Calculated properties

formula, space group, functional, result, experiment
KCoTaCl₇, #131, r²SCAN+rVV10, mass per unit volume 3.69 g cm⁻³; E_compound − E_competing phases 107 meV/atom; cohesive energy 3.89 eV atom⁻¹; total density of states (TDOS) at EF 0.63 per eV per atom, -
europous iodide, #62, r²SCAN+rVV10, mass per unit volume 6.10 g cm⁻³; E_compound − E_competing phases 25 meV/atom; cohesive energy 3.60 eV atom⁻¹, "EuI2 (monoclinic, P21/c): density 5.5 g/cm³ (298 K)"
chalcopyrite copper gallium ditelluride, -, DFT-PBEsol, mass per unit volume 6.03 g cm⁻³, density 5.87 g/cm³ (chalcopyrite)
KV2O4, Pmmn, DFT-r2SCAN, mass per unit volume 3.62 g cm⁻³; E_compound − E_competing phases 25 meV/atom; cohesive energy 5.62 eV atom⁻¹; total density of states (TDOS) at EF 0.17 per eV per atom, -
Ca₂Pt₉B₆, #191, DFT-r2SCAN, mass per unit volume 12.37 g cm⁻³; cohesive energy 5.91 eV atom⁻¹; total density of states (TDOS) at EF 0.23 per eV per atom, -
PuMo₂O₇, #36, DFT-r2SCAN, mass per unit volume 7.12 g cm⁻³; E_compound − E_competing phases 87 meV/atom; cohesive energy 5.90 eV atom⁻¹; total density of states (TDOS) at EF 0.31 per eV per atom, -
CuFe₂Se₄, #50, r²SCAN+rVV10, mass per unit volume 5.16 g cm⁻³; cohesive energy 3.82 eV atom⁻¹; total density of states (TDOS) at EF 0.56 per eV per atom, -
Sr(OH)F, P4/nmm, r²SCAN+rVV10, mass per unit volume 4.46 g cm⁻³; cohesive energy 4.87 eV atom⁻¹, -
α-plumbic oxide, -, DFT-PBE, mass per unit volume 9.21 g cm⁻³; E_compound − E_competing phases 6 meV/atom; cohesive energy 3.85 eV atom⁻¹; total density of states (TDOS) at EF 0.08 per eV per atom, "density 9.8 g/cm³ (α (columbite), X-ray); PbO2 (P42/mnm): cohesive energy 3.34 eV per atom (heats of formation)"
NaCu₂VSe₄, #9, r²SCAN+rVV10, mass per unit volume 4.55 g cm⁻³; E_compound − E_competing phases 24 meV/atom; cohesive energy 3.84 eV atom⁻¹, -
Tl₂CdSnSe₄, #15, r²SCAN+rVV10, mass per unit volume 6.64 g cm⁻³; E_compound − E_competing phases 41 meV/atom; cohesive energy 3.06 eV atom⁻¹, "Tl2CdSnSe4 (α, tetragonal, I-42m): density 7.144 g/cm³ (from X-ray lattice parameters)"
antiperovskite Sm₃SnC, -, DFT-r2SCAN, mass per unit volume 7.65 g cm⁻³; E_compound − E_competing phases -72 meV/atom; total density of states (TDOS) at EF 0.39 per eV per atom, -